Simulation summary

r2SCAN+rVV10 predicts that ordered Cs1.5Na0.5InBr3 (C2/m) has a distance between the nearest sodium and bromine atoms of 3.05 Å, a distance between the nearest indium and bromine atoms of 3.30 Å and a distance between the nearest cesium and bromine atoms of 3.52 Å. r2SCAN+rVV10 predicts that CaMgTe2 (Pmmn) has a distance between the nearest magnesium and tellurium atoms of 2.94 Å and a distance between the nearest calcium and tellurium atoms of 3.10 Å. DFT (r2SCAN) predicts that ordered HfIn0.5Ga0.5 (P4/mmm) has a distance between the nearest hafnium and gallium atoms of 2.89 Å and a minimum In–In interatomic distance of 3.04 Å. r2SCAN+U gives TiVO4 (P21/c) a distance between the nearest vanadium and oxygen atoms of 1.77 Å and a distance between the nearest titanium and oxygen atoms of 1.85 Å. DFT (r2SCAN) gives Zr6Rh7Al16 (Fm-3m) a distance between the nearest rhodium and aluminum atoms of 2.51 Å and a distance between the nearest zirconium and aluminum atoms of 2.87 Å. r2SCAN+rVV10 gives KRuHCl6 (P-1) a distance between the nearest hydrogen and chlorine atoms of 1.56 Å, a distance between the nearest ruthenium and chlorine atoms of 2.30 Å and a distance between the nearest potassium and chlorine atoms of 3.33 Å. DFT (r2SCAN) gives CaCrNb2N4 (Cmcm) a distance between the nearest chromium and nitrogen atoms of 1.87 Å, a distance between the nearest niobium and nitrogen atoms of 2.03 Å and a distance between the nearest calcium and nitrogen atoms of 2.41 Å. DFT (r2SCAN) predicts that Na2TiSi4O11·2H2O (P2_1/c) has a distance between the nearest hydrogen and oxygen atoms of 0.97 Å, a distance between the nearest silicon and oxygen atoms of 1.60 Å, a distance between the nearest titanium and oxygen atoms of 1.93 Å and a distance between the nearest sodium and oxygen atoms of 2.29 Å.